Calculations on Co3Ge2InSc3 in P-62m with r2SCAN yield a volume of 16.7 Å³/atom.